Crystal; Symmetry; System; Method; Remark; Result
CoSi; P213; free-standing 0.76 nm thick (111) film, 12 atomic layers, unlike faces with the top one Co-terminated and cut 0.71 Å above the next Si layer, with 3 F atoms/nm² adsorbed in an ordered layer on the top face, 300 K, current along [10-1], by projection on atomic spheres; r2SCAN meta-GGA; "magnetic here, unlike the bulk, perhaps spuriously; functionals differ widely on its moments"; "fraction of the ballistic conductance carried by the adsorbed F atoms 0.4 %; fraction of the ballistic conductance carried by layer 1 from the top (Co) 12.7 %; fraction of the ballistic conductance carried by layer 2 from the top (Si) 4.0 %; fraction of the ballistic conductance carried by layer 3 from the top (Co) 19.0 %; fraction of the ballistic conductance carried by layer 4 from the top (Si) 1.2 %; fraction of the ballistic conductance carried by layer 5 from the top (Co) 5.6 %"
α-quartz SiO₂(0001) (9.7 geminal silanols per nm²) with 6.3 OH per nm² replaced by Cl; -; one impact of a neutral 25 eV Ar atom, incident along the normal, aimed at a point 0.1 Å from the highest Si atom, on a line that passes 1.97 Å from Cl 2.7 Å above the top and 1.32 Å from H 1.7 Å above the top, slab at 0 K, depths below the host's highest atom, negative above it; r²SCAN molecular dynamics; "the total energy wasn't well conserved; one trajectory, not a mean"; kinetic energy carried by the projectile 382.4 fs into the trajectory 0.87 eV
bare Ag(111); -; ordered monolayer of the phosphonic acid C2H7O3P (R-PO(OH)2 → RPO3H* + ½ H2, R = ethyl), 3.47 molecules per nm², 1 per cell; optB88-vdW on rev-vdW-DF2 geometries; not checked against measurements; ΔE_rxn per molecule (vs uncoated surface + gas, negative if favourable) -1.38 eV
the gas-phase ligand exchange MoO2(acac)2 + SiH3N(CH3)2 → MoO2(N(CH3)2)(acac) + SiH3OC(CH3)(CHC(CH3)(O)); -; acac: acetylacetonate; ωB97M-V//ωB97X-D3(BJ); not checked against measurements; singlet TS enthalpy at 298 K with respect to the isolated reactants (step 2 of 2) 19.3 kJ mol⁻¹
bilayer of GaSe-type GaInTe2 (Te-Ga-In-Te from the bottom) on GaSe-type GaInTe2 (Te-In-Ga-Te from the bottom) in AbbA CbbC stacking; -; sites lettered from the bottom, anions in capitals; optB86b-vdW; "not checked against measurements; sensitive to the choice of valence shells"; "relative energy with respect to AbbA BaaB stacking -13.51 meV per unit cell; interlayer spacing d (between the facing atomic planes) 3.228 Å"
reaction AlH₃(N(CH₃)₃)* → AlH₂(N(CH₃)₃)* + H* on Rh(111) precovered with 11.9 Al per nm²; -; 1.01 nm² cell; RPBE//rev-vdW-DF2; "the barrier may be too high, as the path starts above the reactants' lowest state; the surface itself rearranges; the layer rearranges into a higher form than its reference, and a lower one may exist; the search may have missed a lower arrangement of the layer"; "transition-state energy relative to the adsorbed reactant 0.78 eV; TS energy vs. gas-phase reactant -0.12 eV; transition-state destabilisation relative to the clean surface, both energies referenced to the gas (positive = less stable) 2.66 eV"
F_O in amorphous In-Zn oxide (In:Zn = 1:2); -; at an O site originally bonded to Zn at 1.92 Å, Zn at 1.99 Å, Zn at 2.08 Å, In at 2.10 Å; HISS; "a learned potential made the glass; not checked against measurements; one site in one model; one of its charges may have a lower form"; (-1/+1) thermodynamic transition level below the conduction band edge -0.91 eV
ferroelectric orthorhombic hafnium dioxide; -; substitutional Lu on the Hf site, charge +1, spin 1, about C1 symmetry, nucleus: O with 3 Hf at 2.05 to 2.29 Å, 2.36 Å from the atom with the most spin; PBEsol on HSE06 geometries; "a lower, rearranged state exists; the electron may be partly the host's own"; "isotropic hyperfine interaction with the oxygen-17 nucleus -11.4 MHz; anisotropic part b of the ¹⁷O hyperfine interaction (A∥ = a_iso + 2b) -22.5 MHz; CQ(¹⁷O) -4.39 MHz; N↑ − N↓ in the atom's Voronoi cell 0.297 electrons"